compound & space group & system & theory & remark & result \\
\hline
α-quartz SiO2 & P3221 & interstitial F next to interstitial H, net spin 1 μB at charge +1 and 0 μB at charge 0, in a metastable form at charge +1 & DD-r2SCAN & such values missed their lab check & E$_{em}$ for electron capture at q = +1 (vertical, if radiative) 6.99 eV; vertical hole photoionization energy of the defect in charge state +1 3.59 eV \\
a-InGaZnO$_4$ & - & Zn atom (bonded to 4 O; 3.91 Å from the defect) at an O vacancy holding one H (charge -1; as H on metal; the missing O was bonded to 3 In and 1 Ga; nearest metals In at 1.6 Å, In at 1.8 Å, In at 2.2 Å, Zn at 3.5 Å and Ga at 3.6 Å) & r²SCAN & such values missed their lab check; a learned potential made the glass; metals trap two of the electrons, and in HSE06 such forms are almost never as stable as charge +1 & C_Q(⁶⁷Zn) 34.7 MHz; η$_Q$ 0.25 \\
clean (0001) surface of ruthenium & - & tetrakis(tert-butoxo)hafnium adsorbed on a full inhibitor layer of aniline (bound by aniline → C6H6N* + ½ H2; 1.9 per nm²), less one molecule per cell,, slab cell with a surface area of 1.57 nm² & transition-state theory on optB88-vdW//r2SCAN+rVV10 & not checked against measurements; with estimated vibrations & Arrhenius E$_a$ for molecular desorption at 250 °C 1.60 eV; log10 of the first-order rate constant for molecular desorption in s⁻¹ at 150 °C 3.0; log10 of the first-order rate constant for molecular desorption in s⁻¹ at 250 °C 6.7; log10 of the first-order rate constant for molecular desorption in s⁻¹ at 350 °C 9.2 \\
polar orthorhombic HfO$_2$ (space group Pca2₁) & - & (011) layer biaxially strained by 0% & r²SCAN & not checked against measurements & a 5.247 Å; lattice parameter b 5.030 Å; unit-cell dimension along the c axis 5.059 Å \\